First-principles data

formula, symmetry, system, method, result
ordered Hg0.5Cd0.5S0.5Te0.5, "P-4m2, tetragonal", "neutral vacant Te site (Va_Te) (next to 4 Hg), supercell size: 32 atoms, reference: pure elements", PET-OMAD-S (machine-learned potential), ΔEf 1.27 eV
AlGaInP3, "P3m1, trigonal", "(11-20) surface plane, 4.0 Å slab", DFT-LDA, EA 4.00 eV